With r2SCAN, we obtain for a Gd₂ZrO₅(100) slab (Cmcm, No. 63) (outermost layer Gd₂ZrO₅, subsurface Gd₂ZrO₅) a surface energy σ of 0.9 J m-2.

With r2SCAN+rVV10, we obtain for the (110) surface of SnO (Cmce) (ending in O over Sn, pattern: 2 of 2 that end so) a surface energy σ of 0.3 J m-2.

Calculations on a monoclinic copper(II) fluoride(111̄) slab (outermost layer F, subsurface F and 2 Cu) with r2SCAN yield a surface energy σ of 0.6 J m-2.

Calculations on the (100) surface of Pd3Ag2S (P4132) (ending in PdAg over PdS) with r2SCAN yield a surface energy σ of 1.0 J m-2.

Calculations on the (001) surface of Sc2Rh5P2 (P4/mmm) (ending in half a plane of Sc over P) with r2SCAN yield a surface energy σ of 1.3 J m-2.

Calculations on a β-lithium gallate(010) slab (outermost layer LiGaO₂, subsurface LiGaO₂) with r2SCAN yield a surface energy σ of 1.5 J m-2.

With r2SCAN, we obtain for a TiCrC₂(0001) slab (P6₃/mmc, No. 194) (outermost layer half a plane of Ti, subsurface C) a surface energy σ of 4.0 J m-2.

With r2SCAN, we obtain for the (001) surface of V5Mo2 (C2/m) (ending in half a plane of V over V, Mo, V, V and Mo) a surface energy σ of 3.2 J m-2.

With r2SCAN, we obtain for a SrAu₂O₄(121) slab (I4₁/a, No. 88) (outermost layer half a plane of Au, subsurface O) a surface energy σ of 1.3 J m-2.

Calculations on the (100) surface of BiSeBr (Pnma) (ending in Se over Bi) with r2SCAN+rVV10 yield a surface energy σ of 0.2 J m-2.

With r2SCAN, we obtain for a BiIn₂IrO₈(010) slab (Cmmm, No. 65) (outermost layer 2 O, subsurface BiIn₂IrO₄) a surface energy σ of 0.6 J m-2.

Calculations on a Ca₃Ag₂Al₇(0001) slab (R3̄m, No. 166) (outermost layer half a plane of Al, subsurface Ca) with r2SCAN yield a surface energy σ of 1.0 J m-2.

Calculations on the (100) surface of BaPtSi3 (I4mm) (ending in BaPtSi3 over BaPtSi3) with r2SCAN yield a surface energy σ of 0.8 J m-2.

With r2SCAN, we obtain for an Y₂Ni₂Au(110) slab (Cmmm, No. 65) (outermost layer Y, subsurface Ni) a surface energy σ of 1.5 J m-2.

With r2SCAN, we obtain for the (10-10) surface of 4H-SiC (P63mc) (ending in SiC over Si2C2) a surface energy σ of 3.2 J m-2. Experiment gives SiC (phase not stated) a mean surface energy of 2.8 J/m² (ceramic).

With r2SCAN, we obtain for the (001) surface of Sc4PSe2S (P2/m) (ending in half a plane of Se over 2 Sc) a surface energy σ of 1.1 J m-2.

Calculations on an α-manganese molybdate(110) slab (C2/m, No. 12) (outermost layer O, subsurface O and Mn₂O₄) with r2SCAN+U yield a surface energy σ of 0.3 J m-2.

With r2SCAN, we obtain for a Rh₂TiAl(001) slab (I4/mmm, No. 139) (outermost layer half a plane of TiAl, subsurface 2 Rh) a surface energy σ of 2.6 J m-2.

With r2SCAN, we obtain for a MgSn₂O₃(101) slab (Pnma, No. 62) (outermost layer Sn, subsurface O) a surface energy σ of 0.5 J m-2.

With r2SCAN, we obtain for the (100) surface of GdNiIn2 (Cmcm) (ending in GdNiIn2 over GdNiIn2) a surface energy σ of 1.3 J m-2.

Calculations on the (110) surface plane of Ag₃(NO₃)₂(N₃) (Cmc2₁, No. 36) (outermost layer Ag, subsurface O) with r2SCAN yield a surface energy σ of 0.2 J m-2.

Calculations on a strontium thioaluminate(010) slab (Cccm, No. 66) (outermost layer half a plane of Sr, subsurface S) with r2SCAN yield a surface energy σ of 0.5 J m-2.

Calculations on the (001) surface of HoSe2 (P4/nmm) (ending in Se over Ho) with r2SCAN yield a surface energy σ of 0.5 J m-2.

Calculations on an Al₂SbAs(110) slab (I4̄2d, No. 122) (outermost layer Al, subsurface SbAs) with r2SCAN+rVV10 yield a surface energy σ of 0.8 J m-2.